crystal	space group	system	functional	remark	result
WTiO4	P21	-	MACE-MPA-0 (machine-learned potential)	-	bulk modulus B0 164 GPa
trigonal Cu2 In3	P-3m1	-	DFT (PBEsol)	-	DOS within ~0.4 eV of EF 0.347 states/eV per atom
tetragonal N1 Pt1 Sb1 Sr2	P4/mmm	Pb atom occupying a Sb lattice site, 1 of 6 replaced	DFT (r2SCAN)	-	lattice parameter a 5.723 angstrom; lattice parameter c 3.770 angstrom; average nearest-neighbor distance at the 8-coordinate dopant site 3.450 angstrom; change in cell volume per atom 0.321 %
MnFe3PdNi	Pm	-	DFT (PBEsol)	doubtful	DOS within ~0.4 eV of EF 1.039 states/eV per atom; spin polarisation of the electronic states near the Fermi level -10.30 %
orthorhombic Al7 As1 Ga1 Sb7	Pmm2	-	r2SCAN50	doubtful: it includes the strain energy of another functional's geometry	E_mix (ref. GaAl7As8 and GaAl7Sb8, both Pmm2) 23.98 meV per atom
MgY2HfO6	P21/c	-	r2SCAN0	-	calculated widest gap in the density of states around EF 7.618 eV; calculated highest occupied to lowest unoccupied eigenvalue gap 7.618 eV
InAl7As8	Pmm2	Zn substituting for In, 1 in 4	DFT (PBEsol)	-	energy of substitution 0.55 eV
tetragonal Ag1 Au1 Pd6	P4/mmm	neutral Ag-on-Au antisite defect, 32-atom supercell	hybrid DFT (HSE06)	-	DOS within ~0.4 eV of EF 0.733 states/eV per atom
rhombohedral As2 Li4 Sr1	R-3m	-	DFT (PBEsol)	-	elastic Debye temperature θD 391.8 K
monoclinic Bi2 Ge1 Se5 Sn1	Cm	-	PET-OMAD-S (machine-learned potential)	-	mean atomic volume 27.5 Å3/atom
tetragonal Al3 Au1 La2 Zn4	P-4m2	neutral Au-on-Zn antisite defect (site 1 of 3), 30-atom supercell	r2SCAN+SOC	-	DOS within ~0.4 eV of EF 0.480 states/eV per atom
L12 TiIr3	Pm-3m	Cr atom occupying a Ti lattice site, 1 of 8 replaced	hybrid DFT (HSE06)	-	DOS within ~0.4 eV of EF 0.454 states/eV per atom
TaMoS2Se2	P3m1	neutral Mo-on-Se antisite (site 1 of 4), 36-atom cell	DFT (r2SCAN)	-	DOS within ~0.4 eV of EF 0.450 states/eV per atom
monoclinic S2 Zr5	C2/c	-	MACE-MPA-0 (machine-learned potential)	doubtful: it relaxed to a cell whose proportions differ from the given one's by over 8%	mean atomic volume 19.9 Å3/atom
Hf3Nb3B4	Amm2	-	DFT (LDA)	doubtful: it includes the strain energy of another functional's geometry	formation energy from the elements -0.59 eV per atom
rhombohedral Al1 As2 B4 P3	R3m	Sb atom occupying a P lattice site (site 1 of 3), 1 of 12 replaced	DFT (LDA)	doubtful: it includes the strain energy of another functional's geometry	energy of substitution 1.70 eV
Sc4Ir2Si	R-3m	(0001) surface, 14.6 Å film	DFT (PBEsol)	-	DOS within ~0.2 eV of EF 0.556 states/eV per atom
CaNiRuGe2	I-4m2	(100) surface, 6.0 Å film	hybrid DFT (HSE06)	-	vacuum work function 4.15 eV
Ga1 Pt3	-	(101) film, around 9 angstroms thick, outermost platinum swapped out for palladium	DFT (PBEsol)	-	vacuum work function 4.98 eV
AsP5	Cm	sheet, 3 layers	HSE06+D3	-	energy of cleavage 0.32 J/m²
WRu3Ge4	R3	neutral Ge-on-Ru antisite, 32-atom cell	AM05	-	DOS within ~0.4 eV of EF 0.571 states/eV per atom
tetragonal P1 Pt3 Y1	I4mm	-	DFT (r2SCAN)	-	lattice parameter a 3.983 angstrom; lattice parameter c 10.93 angstrom; theoretical density 13.51 g/cm³; mean nearest-neighbour distance 2.425 angstrom; shortest nearest-neighbor distance 2.225 angstrom
Pb2AsI	R3m	S substituting for As, 1 in 7	DFT (r2SCAN)	-	energy of substitution -0.38 eV
hexagonal Mn1 Se1	P63/mmc	(11-20)-oriented surface, 9.4 Å thick layer	DFT (PBEsol)	not the ground state	surface energy σ 0.70 J/m²
MgY2Te4	C2/m	(010) surface, 4.3 Å film	DFT (PBEsol)	-	ionization energy 5.93 eV
trigonal Au1 Cu1 Pd2 Sn4	P-3m1	-	DFT (PBEsol)	-	mean atomic volume 20.0 Å3/atom
orthorhombic Ba1 Ga2 O4	Ama2	neutral vacant Ba site, 42-atom supercell	hybrid DFT (HSE06)	-	calculated widest gap in the density of states around EF 2.953 eV; calculated highest occupied to lowest unoccupied eigenvalue gap 1.879 eV; net spin magnetisation per cell 2 Bohr magnetons; maximum local spin moment 0.788 Bohr magnetons
orthorhombic Ag3 Al2 Au8	Cmmm	(010)-oriented surface, 7.5 Å thick layer	DFT (r2SCAN)	-	DOS within ~0.2 eV of EF 0.227 states/eV per atom
Fe2CoPdNi2	C2/m	(100) surface, 11.3 Å film	DFT (r2SCAN)	-	DOS within ~0.2 eV of EF 0.751 states/eV per atom; spin polarisation of the electronic states near the Fermi level -63.61 %; maximum local spin moment 3.246 Bohr magnetons
orthorhombic Fe1 Ga4 Sr1	Pmma	In atom occupying a Ga lattice site (4-fold site), 1 of 16 replaced	PBEsol+DMFT	-	highest long-lived on-site d-electron moment in the paramagnetic (PM) phase 1.082 Bohr magnetons; maximum equal-time d-shell moment 1.969 Bohr magnetons
Mg6InBi5	P-1	(010) surface, 19.6 Å film	DFT (r2SCAN)	-	vacuum work function 4.08 eV
monoclinic Cl1 K2 N2	C2/m	-	DFT (PBEsol)	-	bulk modulus B0 20 GPa